Q: What does SevenNet-l3i5 (machine-learned potential) give for Cd4Sn4SeS5Te2 (I4mm) (remark: doubtful: the cell and its end members may not have kept one structure)?
A: The mixing enthalpy with respect to P4mm Cd2Sn2Se3Te and P4mm Cd2Sn2S3Te is 2.785 meV per atom.

Task: estimate the PBEsol result for Lu substituting for Y in YRuAl11 (C2/m) (1 in 4).
Answer: mean density of states in a window of roughly ±0.4 eV centred on E_F 0.420 states/eV per atom